{"compound": "Ni₅Li₂Si", "space_group": "P4/mmm", "method": "r2SCAN meta-GGA", "ΔE_f [eV per atom]": -0.1}
{"compound": "Rb₂GeTeO₆", "space_group": "R3", "method": "G0W0 with spin-orbit coupling", "calculated band-gap energy [eV]": 5.6}
{"compound": "Sn₄AuRb₃", "space_group": "Pmmn", "method": "r²SCAN+rVV10", "total magnetic moment per atom [μ_B/atom]": 0.0}
{"compound": "Th₂SeI₂", "space_group": "R3̄m", "method": "linear response in PBEsol", "λ_ep": 0.36}
{"compound": "Ga₂ZnGeN₄", "space_group": "Pmn2₁", "method": "r2SCAN meta-GGA", "shear modulus [GPa]": 109, "Young modulus [GPa]": 275}
{"compound": "GeOHCl", "space_group": "C2/m", "method": "r²SCAN+rVV10", "maximum zone-center phonon frequency without the nonanalytic correction [cm-1]": 3661}
{"compound": "CaPd2Si", "space_group": "Pnma", "method": "r2SCAN meta-GGA", "total magnetic moment per atom [μ_B/atom]": 0.0}
{"compound": "Li₂Rb₂GeO₄", "space_group": "P1̄", "method": "r2SCAN meta-GGA", "volumetric mass density [g cm⁻³]": 3.96, "energy above the lowest-energy combination of other phases [meV per atom]": -29, "cohesive energy [eV per atom]": 4.20}